Simulation summary

With PBEsol, we obtain for wurtzite GaN with Li on 16.7% of the cation sites and Ta on 16.7% of the cation sites (stress-free, one quasi-random Ga32Li8Ta8N48 cell) (remark: not checked against measurements; the gap is narrow, which makes responses unsure; functionals disagree widely) a squared thickness-mode coupling factor k_t² of 4.0 %.
Calculations on wurtzite-type GaN with magnesium substituted on 37.5% and molybdenum on 12.5% of the cation sites (cell and ions relaxed to zero stress, single Ga24Mg18Mo6N48 SQS cell) with HSE06 (remark: not checked against measurements) yield a squared thickness-mode coupling factor k_t² of 5.0 %.
Calculations on wurtzite-type AlN with indium substituted on 8.33% and gadolinium on 8.33% of the cation sites (cell and ions relaxed to zero stress, single Al40In4Gd4N48 SQS cell) with LDA (remark: the same calculation in r2SCAN+rVV10 missed its lab check) yield a squared thickness-mode coupling factor k_t² of 7.6 %.
With PBEsol, we obtain for wurtzite-structure ZnS with 4.17% of its cation sites occupied by Cd (cell and ions relaxed to zero stress, single Zn46Cd2S48 SQS cell) (remark: not checked against measurements) a squared thickness-mode coupling factor k_t² of 0.3 %.